Simulation summary

- La3AsS5Br2 [Cc]: r2SCAN+rVV10 mean net atomic charge of La from Bader analysis 1.97 e, mean net atomic charge of As from Bader analysis 0.81 e, mean net atomic charge of S from Bader analysis -1.06 e, mean net atomic charge of Br from Bader analysis -0.71 e
- Ti4Pt2In5 [P2/m]: DFT (r2SCAN) occupation n_3d per Ti atom 2.9, titanium 3d band centre (filled states only, Fermi level at zero) -1.92 eV, occupation n_5d per Pt atom 8.9, platinum 5d band centre (filled states only, Fermi level at zero) -4.27 eV, occupation n_5s per In atom 1.1, indium 5s band centre (filled states only, Fermi level at zero) -6.13 eV
- ScMg2Au6 [C2/c]: DFT (r2SCAN) atomic volume 17.9 Å3/atom
- LiTiCl4 [P2/m]: r2SCAN+U+rVV10 intralayer electron effective mass 11 m0, electron effective mass for density of states calculations 14 m0, N_C (300 K) 1.3e+21 cm⁻³, spacing of the two lowest conduction bands in the spin channel of the CBM 0.01 eV, hole mass 4.9 m0, hole effective mass parallel to the layers 3.3 m0
- Ba4YNp3O12 [C2/m]: DFT (r2SCAN) electron effective mass for density of states calculations 11 m0, N_C (300 K) 8.6e+20 cm⁻³, spacing of the two lowest conduction bands in the spin channel of the CBM 0.00 eV, spin splitting between the conduction band edges 0.48 eV, hole mass 18 m0, valence-band density-of-states effective mass 9.3 m0
- AuSbOSe [P21]: DFT (r2SCAN) mean net atomic charge of Au from Bader analysis 0.00 e, mean net atomic charge of Sb from Bader analysis 1.67 e, mean net atomic charge of O from Bader analysis -1.28 e, mean net atomic charge of Se from Bader analysis -0.39 e
- Sc2Co5CuB2 [P4/mbm]: DFT (r2SCAN) resistivity–mean free path product along the worst axis 37.6 ×10⁻¹⁶ Ω m²
- Y2MnS4 [Fd-3m]: DFT (r2SCAN) bulk modulus K 67 GPa